Computed values

beta-GeS2 [P21/c]
functional: r²SCAN+rVV10
bulk modulus: 15 GPa
experiment: GeS2 (amorphous): bulk modulus = 13.5 GPa

RbMgP [P4/nmm]
functional: HSE06
net magnetic moment: 0.0 μB per atom

KBaSnTaO6 [F-43m], (211) surface
functional: r2SCAN
surface energy: 1.5 J/m²

GaAlGeO5 [P21/c]
functional: r2SCAN
net magnetic moment: 0.0 μB per atom

HfMoSi [Pnma]
functional: r2SCAN
shear modulus: 113 GPa
Young's modulus: 285 GPa

K3VO4 [Pnma]
functional: HSE06
calculated least direct gap: 5.66 eV

Hf6AgC4S4 [P2/m]
functional: r2SCAN
volume: 16 Å³ per atom

Cr3Sb5O16 [C2/c]
functional: r²SCAN+U
largest atomic moment: 2.44 μB
magnetisation: 0.00 T
lead of parallel spins over the best other order: -8 meV per magnetic atom

CsAlTe2 [C2/c]
functional: HSE06
net magnetic moment: 0.0 μB per atom

Ba15Cu8PdW8O48 [Pmm2]
functional: r²SCAN+U
volume: 14 Å³ per atom

ZnIn2TiO6 [Pmmn]
functional: r2SCAN
formation energy: -2.2 eV per atom

ScHfN2 [P4/nmm], (001) surface
functional: r2SCAN
work function: 1.8 eV

LiZr3C2O2 [R-3m]
functional: r2SCAN
density: 5.82 g/cm³
energy above competing phases: 28 meV/atom
cohesive energy: 6.93 eV/atom
states at Fermi level: 0.11 per eV per atom

LuV6S8 [P2/c], interstitial helium
functional: r2SCAN
binding energy of one added He atom: -0.43 eV
volume that one added He atom takes up: 3.9 Å³
change of the cell's net moment with one He atom added: 1.01 μB

LiTl5Ag4S10 [I-4], temperature: 300, doping: 20
functional: r2SCAN
complexity factor with 10²⁰ electrons per cm³ at 300 K: 0.5
ratio of the best axis's peak power factor with electrons at 300 K to the worst axis's at that doping: 1.0
complexity factor with 10²⁰ holes per cm³ at 300 K: 2.1
ratio of the best axis's peak power factor with holes at 300 K to the worst axis's at that doping: 1.3
two-signed Seebeck coefficient at 300 K: -161 μV/K

pyrochlore lutetium digermanate, ion: Cu, by: interstitial, directions: 1
functional: a search for hops corrected in HSE06 (with a learned potential, which alone relaxed some or all structures)
migration barrier for interstitial Cu along the easiest path, by HSE06: 2.04 eV

Na6SrTh6F30 [R-3]
functional: r²SCAN+rVV10
density: 6.03 g/cm³
energy above competing phases: 33 meV/atom
cohesive energy: 5.69 eV/atom

Cd4Al6O13 [R-3]
functional: r2SCAN
bulk modulus: 125 GPa

LiMg2(OH)2F3 [P3m1]
functional: r²SCAN+rVV10
formation energy: -2.7 eV per atom

LaBiMnO6 [P-31c], (10-12) surface
functional: r2SCAN
surface energy: 0.9 J/m²

CrSn6Ge6Te13 [P1]
functional: PBEsol
net magnetic moment: 0.2 μB per atom

Ba2CaH6 [P-3m1]
functional: HSE06
calculated least direct gap: 3.40 eV
calculated band gap with spin-orbit coupling: 3.07 eV

SrSn2N2 [R-3m]
functional: HSE06
calculated least direct gap: 1.73 eV
calculated band gap with spin-orbit coupling: 1.65 eV

Sr3MoO6 [P21/c]
functional: HSE06
calculated least direct gap: 3.90 eV

RbLiO2 [P21/c]
functional: r2SCAN
formation energy: -1.3 eV per atom

La4Y2O9 [C2/m], (20-1) surface, atoms: as cut
functional: r2SCAN
semilocal ionisation energy: 6.56 eV
semilocal electron affinity: 2.66 eV

TiWO5 [P4/n]
functional: r²SCAN+U
density: 5.50 g/cm³

BaLaSbS2 [P4/nmm]
functional: r²SCAN+rVV10
volume: 28 Å³ per atom

MgZr8Al2Pb3SnN4 [Pm]
functional: r2SCAN
density: 7.34 g/cm³
cohesive energy: 5.47 eV/atom
states at Fermi level: 0.318 per eV per atom

GdPd15SbSe31 [P1]
functional: r²SCAN+rVV10
formation energy: -0.4 eV per atom

rhombohedral Al4C3 [R-3m]
functional: r2SCAN
density: 2.99 g/cm³
energy above competing phases: -224 meV/atom
cohesive energy: 5.54 eV/atom
experiment: density = 2.95 g/cm³ (hexagonal, 298 K)

Zr2Al5Ge [Cmmm], (101) surface
functional: r2SCAN
surface energy: 1.5 J/m²